DFT results

| Compound | Space group | Case | Theory | Result |
|---|---|---|---|---|
| ordered Cd0.25Mg0.5Zn0.25S0.75Se0.25 | Cm | ε_biax = +2.4% in the (001) plane, all other strains zero | r²SCAN | mean distance to the nearest neighbour 2.459 Å; shortest distance from S to its first shell of neighbours 2.404 Å; longest distance from S to its first shell of neighbours 2.589 Å |
| PtNiAlAs | Pmn21 | +0.75% biaxial strain in the (001) plane | PBE | density of states within about 0.2 eV of the Fermi level 0.322 states/eV per atom; energy relative to the unstrained cell 0.929 meV/atom; mean in-plane stress, positive in tension 1.203 GPa |